{"compound": "carbon bisulfide", "space_group": "Pa-3", "system": "-0.8% biaxial strain in the (001) plane", "method": "SevenNet-l3i5+D3(BJ) (machine-learned potential)", "energy relative to the unstrained cell [meV/atom]": 0.021, "mean in-plane stress, positive in tension [GPa]": -0.006}
{"compound": "Sn1 Ti6 Zn1", "space_group": "P4/mmm", "system": "+0.75% biaxial strain in the (001) plane", "method": "PET-MAD-S 1.6 (machine-learned potential)", "energy relative to the unstrained cell [meV/atom]": 0.386, "mean in-plane stress, positive in tension [GPa]": 0.539}
{"compound": "Al2 Mo1 Rh3", "space_group": "P4/mmm", "system": "+0.75% uniaxial strain along [001]", "method": "PBEsol", "energy relative to the unstrained cell [meV/atom]": 0.667, "uniaxial stress, positive in tension [GPa]": 1.736}
{"compound": "δ-tripotassium hexafluoroaluminate", "system": "-1% biaxial strain in the (001) plane", "method": "SevenNet-l3i5 (machine-learned potential)", "energy relative to the unstrained cell [meV/atom]": 1.003, "mean in-plane stress, positive in tension [GPa]": -1.004}